With r²SCAN, we obtain for Cr substituting for vanadium in tetragonal VAgGa (P4/nmm, tetragonal) (sublattice concentration 1/8) a substitution energy of 0.52 eV. Calculations on rhombohedral V$_6$Fe$_7$ (10$\bar{1}$1) (R$\bar{3}$m, rhombohedral) (11.8-Å-thick slab) with r²SCAN (remark: doubtful) yield a mean distance to the nearest neighbour of 2.416 Å, a distance between the film's outermost nuclei of 11.56 Å and a shortest distance between two atoms of 2.315 Å. With HSE06, we obtain for tetragonal Sc$_2$Mn$_2$CSi$_2$ (100) (I4/mmm, tetragonal) (9.4-Å-thick slab) a calculated band gap of 0.00 eV. With PBEsol, we obtain for a (001)-oriented film of YRuSn$_2$ (about 11 Å thick, orientation given in the ordered crystal's axes, with gallium in place of the outermost tin) a mean distance to the nearest neighbour of 2.679 Å, a height between the outermost atoms of 9.896 Å and a distance from a replaced site to the nearest atom of the rest of the film of 2.481 Å. With PET-OMat-S (machine-learned potential), we obtain for orthorhombic Pb$_3$CdSeTe$_3$ (010) (Amm2, orthorhombic) (17.6-Å-thick slab) a surface energy of 0.29 J/m2. Calculations on Li substituting for Pt in L12 TiPt3 (Pm-3m) (1 in 24) with MACE-MPA-0 (machine-learned potential) yield a substitution energy of 0.62 eV. Calculations on rhombohedral Sc$_4$IrNi$_2$ (R$\bar{3}$m, rhombohedral) with r²SCAN yield an energy of formation of -0.61 eV/atom. Calculations on Zr substituting for Hf in rhombohedral Hf$_2$CSn (R$\bar{3}$m, rhombohedral) (sublattice concentration 1/14) with HSE06 yield a density of states within about 0.4 eV of the Fermi level of 0.378 states/eV per atom.